{"formula": "gas-phase DI channel e⁻ + RuFCl → 2e⁻ + RuCl⁺ + F", "xc": "CCSD(T)//ωB97X-D3(BJ)", "remark": "not checked against measurements", "thermochemical threshold energy at 0 K [eV]": 13.11}
{"formula": "amorphous oxide with a metal composition of In:Ga:Zn = 3:1:2", "case": "O vacancy holding one H (charge 0; as H on metal; the missing O was bonded to 3 In and 1 Ga; nearest metals Zn at 1.7 Å, Ga at 1.8 Å, In at 2.5 Å, Zn at 2.9 Å and Zn at 3.5 Å)", "xc": "LAK on r²SCAN geometries", "remark": "not checked against measurements; a learned potential made the glass; this form is never the stable one in HSE06", "standard deviation of the whole ESR pattern from In, Ga and H hyperfine splittings [mT]": 65.9, "standard deviation of the whole ESR pattern from In, Ga and H hyperfine splittings (without the nucleus that adds most) [mT]": 16.6, "participation ratio of the spin (as a share of a cell of about 170 atoms)": 0.048}
{"formula": "aluminum monovacancy on the mixed aluminum–ruthenium termination of Os2Al3-type Ru2Al3(112)", "case": "most stable termination, unreconstructed", "xc": "PBEsol + transition-state theory with r²SCAN vibrations", "remark": "the same calculation in r2SCAN missed its lab check on pure metals' adatoms; this ideal face wouldn't be stable in equilibrium; uses lower magnetic states in which it wasn't relaxed", "log10 of the defect's own diffusion coefficient in cm²/s at 300 °C (along [-110])": -9.8, "log10 of the surface mass-transport diffusivity δD in cm³/s at 100 °C (along [-110], stoichiometric crystal)": -38.8, "log10 of the surface mass-transport diffusivity δD in cm³/s at 300 °C (along [-110], stoichiometric crystal)": -28.8, "log10 of the surface mass-transport diffusivity δD in cm³/s at 400 °C (along [-110], stoichiometric crystal)": -26.0}
{"formula": "β-Si3N4(0001) surface terminated with 6.0 Si-H and 6.0 NH groups per nm²", "case": "aniline adsorbed, surface cell area 1.50 nm²", "xc": "HSE06-D3(BJ)//r²SCAN+rVV10", "remark": "not checked against measurements", "molecular adsorption energy (negative if bound) [eV]": -0.75}
{"formula": "diamond cubic Si", "sg": "Fd-3m", "case": "Au on Si's site next to interstitial Si, charge -1", "xc": "r²SCAN", "remark": "such values missed their lab check; one k-point can split like atoms by about 0.3 eV; the frozen core may make Si's shifts 10 to 20% too large", "initial-state Si 2p binding-energy shift from the perfect crystal (one atom 1.2 Å from the defect's centre) [eV]": 0.00, "initial-state Si 2p binding-energy shift from the perfect crystal (mean over 3 atoms 2.3 Å from the defect's centre) [eV]": -0.19, "initial-state Si 2p binding-energy shift from the perfect crystal (mean over 3 atoms 3.3 Å from the defect's centre) [eV]": -0.13, "initial-state Si 2p binding-energy shift from the perfect crystal (one atom 3.5 Å from the defect's centre) [eV]": -0.88, "initial-state Si 2p binding-energy shift from the perfect crystal (mean over 2 atoms 3.9 Å from the defect's centre, the lower in value of 2 sorts there) [eV]": -0.21, "initial-state Si 2p binding-energy shift from the perfect crystal (mean over 3 atoms 3.9 Å from the defect's centre, the higher in value of 2 sorts there) [eV]": -0.11}
{"formula": "non-crystalline SiO2 with 4.1 surface OH groups per square nanometer", "case": "reaction O-[C4H12NSi]* + Hf(NEtMe)4 → O-Hf(NEtMe)3* + [C4H12NSi]NEtMe (Hf(NEtMe)4 = tetrakis(ethylmethylamido)hafnium) at a full inhibitor layer of bis(dimethylamino)dimethylsilane (bound by SiMe2(NMe2)2 + H* → SiC4H12N* + C2H7N; 2.1 per nm²), surface cell area 1.45 nm²", "xc": "rev-vdW-DF2//r²SCAN+rVV10", "remark": "not checked against measurements; an unconfirmed saddle; one patch of a glass that a learned potential made; the slab has a lower form", "transition-state energy (relative to the separated reactants) [eV]": 1.68, "activation barrier (from the adsorbed state) [eV]": 2.41}
{"formula": "ZnGaInO4", "sg": "No. 10", "case": "interstitial O (O_i), spin-1/2 centre with charge -1 and pseudo-Cs symmetry, Ga/Zn row-ordered structure", "xc": "PBEsol on HSE06 geometries", "remark": "this charge is never the stable one; the state is in doubt", "net spin on all the Ga atoms [electrons]": 0.00, "net spin on all the In atoms [electrons]": 0.00, "net spin on all the O atoms [electrons]": 0.99, "net spin on all the Zn atoms [electrons]": 0.01}
{"formula": "amorphous GaZnO_x (Ga/Zn = 1/5)", "case": "Zn atom (bonded to 4 O; 3.52 Å from the defect) at interstitial H (charge +1; as a hydroxyl; nearest metals Ga at 2.3 Å, Zn at 2.6 Å, Ga at 2.7 Å, Zn at 2.9 Å and Zn at 3.1 Å)", "xc": "r²SCAN", "remark": "not checked against measurements; a learned potential made the glass; without the cell's charged background, about 0.2 eV higher per unit of positive charge; with the core hole its sign may differ", "initial-state Zn 1s binding-energy shift (relative to its element's mean in the defect-free film) [eV]": -0.24, "initial-state Zn 1s binding-energy shift (relative to the same atom without the defect) [eV]": 0.05}
{"formula": "HfO2(-111) (monoclinic, clean surface)", "case": "ordered monolayer of the phosphonic acid C6H6F9O3P (R-PO(OH)2 → RPO3H* + H*, R = 1H,1H,2H,2H-perfluorohexyl, H* on a surface anion)", "xc": "rev-vdW-DF2", "remark": "this kind of calculation missed its lab check; at one density or more, protons moved, so the layer isn't quite the equation's product", "packing density with the lowest energy per molecule (out of 2.29 and 3.44) [molecules/nm²]": 2.29}
{"formula": "MoO2Br2(ads) → MoOBr2(ads) + O(ads) on Mo(110) at a NH precoverage of 7.1 nm⁻²", "case": "supercell area of 1.12 nm²", "xc": "rev-vdW-DF2", "remark": "this method missed its lab check on clean surfaces' barriers; the layer has a lower arrangement that the search missed; the layer rearranges into a higher form than its reference, and a lower one may exist; the search may have missed a lower arrangement of the layer", "energy of the transition state relative to the gas-phase reactant [eV]": -4.37, "energy of the transition state less that on the clean surface, both relative to the gas [eV]": 0.71}
{"formula": "protonolysis reaction Al(CH3)2Cl(g) + HI(g) → Al(CH3)2I(g) + HCl(g)", "xc": "transition-state theory with Eckart tunneling on PW6B95-D3(BJ)//ωB97X-D3(BJ)", "remark": "the same calculation in ωB97M-V missed its lab check on rates", "log10 of the rate constant in cm³ molecule⁻¹ s⁻¹ (100 °C, high-pressure limit)": -13.1, "log10 of the rate constant in cm³ molecule⁻¹ s⁻¹ (200 °C, high-pressure limit)": -13.1, "log10 of the rate constant in cm³ molecule⁻¹ s⁻¹ (300 °C, high-pressure limit)": -13.1, "log10 of the rate constant in cm³ molecule⁻¹ s⁻¹ (400 °C, high-pressure limit)": -13.1}
{"formula": "gas-phase dissociation GaCl2(Me-amd)⁻ (rearranged) → GaCl2⁻ + Me-amd", "case": "Me-amd: N,N'-dimethylacetamidinato", "xc": "ωB97M-V//ωB97X-D3(BJ)", "remark": "not checked against measurements", "dissociation energy at 0 K [eV]": 1.39}
{"formula": "ClF3 on Ge(100)-(2×1) with each dimer atom capped by a single Cl", "case": "undissociated, 0.78 molecules/nm²", "xc": "HSE06-D3//r²SCAN+rVV10", "remark": "not checked against measurements; at best metastable, as a reacted form is lower in r2SCAN+rVV10", "adsorption energy (negative if bound) [eV]": -0.27}
{"formula": "isolated system of one neutral hydrogen atom and one neutral hafnium atom", "case": "lowest state found, referenced to the free atoms", "xc": "scalar-relativistic MP2", "remark": "not checked against measurements; lacks spin-orbit coupling, which matters here", "interaction energy (1 Å apart) [eV]": 8.340, "interaction energy (1.1 Å apart) [eV]": 4.373, "interaction energy (1.2 Å apart) [eV]": 1.789, "interaction energy (1.3 Å apart) [eV]": 0.099, "interaction energy (1.4 Å apart) [eV]": -0.993}
{"formula": "As2Se3", "sg": "No. 12", "case": "Al interstitial (Al_i)", "xc": "HSE06", "remark": "this charge state isn't settled", "distance from the Al atom to its nearest neighbour, Se (charge +3) [Å]": 2.53, "distance from the Al atom to its nearest neighbour, Se (charge +1) [Å]": 2.38}
{"formula": "La-doped wurtzite GaN with La on 16.7% of cation sites", "case": "(0001) film, +1% biaxial strain, one Ga40La8N48 SQS", "xc": "HSE06 on r²SCAN+rVV10 geometries", "remark": "this method missed its lab check", "calculated band gap (counting any defect levels) [eV]": 2.51}
{"formula": "1H-MoS2 monolayer, free-standing, with one top-side S point vacancy and one Ga atom", "case": "at the transition state for crossing the sheet", "xc": "r²SCAN+rVV10", "deformation energy of the sheet [eV]": 6.40}
{"formula": "amorphous Al2O3 with 7.2 OH per nm²", "case": "P atom (bonded to 3 H, and to Al of the surface) of intact adsorbed PH3, coverage 0.90 per nm²", "xc": "PBEsol ΔSCF on r²SCAN+rVV10 geometries", "remark": "not checked against measurements; one small patch, and a learned potential made the glass; the surface is metastable, as it has a lower form", "core-level P 2p3/2 binding-energy shift (relative to P bonded to 3 H in gaseous PH3) [eV]": -0.02}
{"formula": "a free-standing (0001) film of 6 cation layers cut from layered hexagonal (P63/mmc) GaN", "case": "indexed on a 3.3 × 3.3 × 4.7 Å cell, bare", "xc": "HSE06 on r²SCAN+rVV10 geometries", "remark": "not checked against measurements; the k-mesh can miss a band edge", "ionisation energy (mean of both faces) [eV]": 5.67, "electron affinity (mean of both faces) [eV]": 2.75, "calculated band gap (counting any surface states) [eV]": 2.92}
{"formula": "Al_ad on free-standing ML GaS", "xc": "rev-vdW-DF2", "remark": "such values missed their lab check", "transition level above valence band (0/-1) [eV]": 2.06, "transition level below conduction band (0/-1) [eV]": 0.37, "transition level relative to the vacuum level (0/-1) [eV]": -4.38}
{"formula": "HfSi", "sg": "Pnma", "case": "(201) surface, outer planes as cut: Si/HfSi/Hf/Hf at depths of 0.0/0.6/1.2/1.4 Å, axes: 6.9 × 3.8 × 5.2 Å", "xc": "optB88-vdW//rev-vdW-DF2", "remark": "not checked against measurements", "surface energy [J/m²]": 2.32}
{"formula": "isolated system of one neutral nickel atom and one neutral mercury atom", "case": "lowest state found, referenced to the free atoms", "xc": "scalar-relativistic Hartree-Fock", "remark": "not checked against measurements", "interaction energy (0.35 Å apart) [eV]": 7899.1, "interaction energy (0.4 Å apart) [eV]": 5379.4, "interaction energy (0.45 Å apart) [eV]": 3794.9, "interaction energy (0.5 Å apart) [eV]": 2737.5, "interaction energy (0.6 Å apart) [eV]": 1450.5, "interaction energy (0.7 Å apart) [eV]": 799.3}
{"formula": "dissociative (e,2e) ionization of gas-phase V(OH) to V⁺ and neutral OH", "xc": "CCSD(T)//ωB97X-D3(BJ)", "remark": "not checked against measurements", "thermochemical threshold energy at 0 K [eV]": 11.22}
{"formula": "fcc Cu", "case": "O_i diffusion, path: the lowest for long-range travel", "xc": "RPBE", "remark": "the same calculation in PBEsol missed its lab check", "migration volume (positive if pressure raises the barrier) [Å³]": 1.9, "slope of the migration barrier with tensile biaxial strain in the (111) plane (minimum over orientations) [meV/%]": -107, "slope of the migration barrier with tensile biaxial strain in the (111) plane (maximum over orientations) [meV/%]": 9, "slope of the migration barrier with tensile strain under uniaxial stress along [100] [meV/%]": -3}
{"formula": "single interstitial Rh atom in a-Al2O3", "case": "in charge state -1, EF = (E_VBM + E_CBM)/2, averaged over the most favourable site per cell", "xc": "r²SCAN", "remark": "not checked against measurements; a learned potential made the glass", "solution energy (against bulk Rh) [eV]": 3.88, "solution energy (against a free Rh atom) [eV]": -1.52}
{"formula": "amorphous InGaO_x (In/Ga = 1/1)", "case": "In atom (bonded to 6 O; 3.89 Å from the defect) at an O vacancy (charge 0; the missing O was bonded to 1 In and 3 Ga; nearest metals In at 1.5 Å, Ga at 1.6 Å, Ga at 2.7 Å, Ga at 2.7 Å and Ga at 3.1 Å)", "xc": "HSE06 on r²SCAN geometries", "remark": "such values missed their lab check, which had only other elements; a learned potential made the glass; includes a lasting rearrangement of the glass", "quadrupole coupling C_Q of ¹¹⁵In [MHz]": -192}
{"formula": "the hcp Ru(0001) / about 7 Å of melt-quenched RuO2 / hcp Ru(0001) junction", "case": "the lowest in energy of 3 small samples, listed from the bottom up, close-packed rows parallel", "xc": "PBEsol + Landauer transport", "remark": "the same calculation in r2SCAN missed its lab check on sharp joins of pure metals; a learned potential made the glass; the film has reacted with the leads; its magnetic state is unsure", "specific resistance of one spin channel alone (spin up) [fΩ m²]": 4.75, "specific resistance of one spin channel alone (spin down) [fΩ m²]": 4.71}
{"formula": "the gas-phase ion-pair formation e⁻ + CoEt(CO)3 → CoEt(CO)2⁻ (rearranged) + CO⁺ + e⁻", "xc": "ωB97M-V//ωB97X-D3(BJ)", "remark": "not checked against measurements; the double hybrid and the other functionals disagree; spin-contaminated", "thermochemical threshold energy at 0 K [eV]": 14.24}
{"formula": "bare Ru(0001)", "case": "reaction Hf(NMe2)4 → C8H23HfN4* + H* (by C-H scission; Hf(NMe2)4 = tetrakis(dimethylamido)hafnium) at a full inhibitor layer of hexafluoroacetylacetone (enol) (bound by Hhfac → C5HO2F6* + ½ H2; 2.5 per nm²), 1.57 nm² cell", "xc": "rev-vdW-DF2//r²SCAN+rVV10", "remark": "not checked against measurements; a product has no bond to the surface, and might desorb; the inhibitors move aside, over an unknown barrier", "reaction energy (from the separated reactants to the adsorbed products) [eV]": -1.04}
{"formula": "second intermediate in the aqueous cleavage of the Si-O bond of Si-OH at a corner of the cage Si4O6, whose other corners bear H (a cluster model of SiO2) by HF", "case": "3 further explicit waters, etchant at 1 mol/L, associative path; at this point: adduct", "xc": "ωB97M-V/SMD//B3LYP-D4", "Si-O Wiberg bond order (bond to the leaving group)": 0.45, "intrinsic atomic orbital charge on the central Si [e]": 1.93, "intrinsic atomic orbital charge on the leaving O [e]": -0.71, "Si-F Wiberg bond order (new bond)": 0.62}
{"formula": "one zinc atom incorporated on the platinum sublattice of PtSi at 4.0 Å below the silicon-terminated (011) face", "case": "lattice parameters b < a < c", "xc": "RPBE on rescaled rev-vdW-DF2 geometries", "remark": "the same calculation in rev-vdW-DF2 missed its lab check on pure metals", "substitution energy (Zn taken from solid Zn, Pt returned to solid Pt) [eV]": 2.09}
{"formula": "dangling orbital on arsenic back-bonded to one In and two Ga atoms close to where Al2O3 meets the In0.5Ga0.5As(110) surface", "case": "0.6 Å into the In0.5Ga0.5As from interface 1, the upper (110) face of In0.5Ga0.5As against Al2O3, Fermi level at the VBM of In0.5Ga0.5As, against H2 molecules", "xc": "r²SCAN", "remark": "one site in one model; the defect moves or rebonds away from this site; a charge may be bound only by the small cell; not checked against measurements", "formation energy from the H-passivated site (charge 0) [eV]": -0.25}